According to r²SCAN, an O atom (of a hydroxyl; neighbours Ga at 1.89 Å (which has 5 O), In at 2.27 Å (6 O), Ga at 2.31 Å (5 O); H at 1.002 Å; 1.0 Å from the defect) at interstitial H (charge +1; as a hydroxyl; nearest metals Ga at 2.5 Å, Ga at 2.6 Å, Ga at 2.7 Å, In at 2.8 Å and Zn at 2.8 Å) in non-crystalline InGaZnO4 formed by cooling at 270 kelvin per picosecond (remark: such values missed their lab check; a learned potential made the glass) has a ¹⁷O QCC (C_Q) of -4.99 MHz and a η (EFG) of 0.71.
At the HSE06 on r2SCAN geometries level, an O atom (of a hydroxyl; neighbours In at 2.25 Å (which has 5 O), In at 2.31 Å (5 O), In at 2.50 Å (5 O); H at 0.973 Å; 0.97 Å from the defect) at interstitial H (charge -1; as a hydroxyl; nearest metals In at 2.6 Å, Zn at 2.6 Å, In at 2.6 Å, Zn at 2.7 Å and In at 2.9 Å) in amorphous oxide of In and Zn in the atomic ratio 1:1 (remark: such values missed their lab check; a learned potential made the glass; it may ionize in a larger cell; metals trap two of the electrons, and in HSE06 such forms are almost never as stable as charge +1) shows a ¹⁷O QCC (C_Q) of -6.25 MHz and a η (EFG) of 0.54.
At the r²SCAN level, an O atom (bonded to 1 In and 2 Zn; 1.57 Å from the defect) at interstitial H (charge +1; as a hydroxyl; nearest metals Zn at 2.2 Å, Zn at 2.3 Å, In at 2.7 Å, In at 2.7 Å and In at 2.8 Å) in amorphous phase of In-Ga-Zn-O with 4:1:1 cation stoichiometry (remark: such values missed their lab check; a learned potential made the glass; includes a lasting rearrangement of the glass) shows a ¹⁷O QCC (C_Q) of -3.74 MHz and a η (EFG) of 0.88.
According to LAK on r2SCAN geometries, an O atom (bonded to 2 In and 1 Zn; 3.79 Å from the defect) at an O vacancy (charge +2; the missing O was bonded to 2 In and 1 Zn; nearest metals In at 2.6 Å, In at 2.6 Å, Zn at 2.9 Å, Ga at 3.1 Å and In at 3.5 Å) in amorphous phase of In-Ga-Zn-O with 3:1:1 cation stoichiometry (remark: such values missed their lab check; a learned potential made the glass; includes a lasting rearrangement of the glass) has a ¹⁷O QCC (C_Q) of 4.10 MHz.
At the LAK on r2SCAN geometries level, an O atom (bonded to 3 In and 1 Zn; 3.35 Å from the defect) at an O vacancy holding one H (charge +1; as H on metal; the missing O was bonded to 3 In and 1 Zn; nearest metals In at 2.1 Å, In at 2.2 Å, Zn at 2.4 Å, In at 2.8 Å and In at 3.4 Å) in amorphous phase of In-Ga-Zn-O with 10:1:1 cation stoichiometry (remark: such values missed their lab check; a learned potential made the glass) shows a ¹⁷O QCC (C_Q) of 2.24 MHz.
At the LAK on r2SCAN geometries level, an O atom (bonded to 3 Ga; 3.73 Å from the defect) at interstitial H (charge +1; as a hydroxyl; nearest metals Ga at 2.5 Å, Ga at 2.5 Å, Zn at 2.5 Å, Zn at 2.5 Å and Ga at 2.6 Å) in amorphous oxide of Ga and Zn in the atomic ratio 5:1 (remark: such values missed their lab check; a learned potential made the glass; includes a lasting rearrangement of the glass) shows a ¹⁷O QCC (C_Q) of 4.92 MHz.
According to LAK on r2SCAN geometries, an O atom (bonded to 2 In, 1 Ga and 1 Zn; 2.71 Å from the defect) at interstitial H (charge -1; as H on metal; nearest metals In at 2.0 Å, In at 2.0 Å, In at 2.3 Å, Zn at 3.0 Å and Zn at 3.0 Å) in amorphous In-Ga-Zn oxide (In:Ga:Zn = 4:2:3) (remark: such values missed their lab check; a learned potential made the glass; usually not the lowest form at this charge; includes a lasting rearrangement of the glass) has a ¹⁷O QCC (C_Q) of 3.52 MHz.
At the HSE06 on r2SCAN geometries level, an O atom (bonded to 4 Ga; to 3 Ga without the defect; 2.48 Å from the defect) at an O vacancy (charge 0; the missing O was bonded to 3 Ga; nearest metals Ga at 1.4 Å, Ga at 1.5 Å, Ga at 2.3 Å, Ga at 2.7 Å and Ga at 3.4 Å) in amorphous In-Ga oxide (In:Ga = 1:5) (remark: such values missed their lab check; a learned potential made the glass; includes a lasting rearrangement of the glass) shows a ¹⁷O QCC (C_Q) of -3.91 MHz.